DFT results

## substitutional Ag on the W site in freestanding 2H-WS2 monolayer
HSE results
remark: such sites, shapes and spins missed their lab check
net magnetic moment from spin at q = +1: 0.0 Bohr magnetons
minimum Ag–S distance for defect charge +1: 2.47 Å
atomic charge of Ag by Bader partitioning, total charge +1: 0.40 e
net magnetic moment from spin at q = 0: 1 Bohr magnetons
minimum Ag–S distance for defect charge 0: 2.48 Å
atomic charge of Ag by Bader partitioning, total charge 0: 0.41 e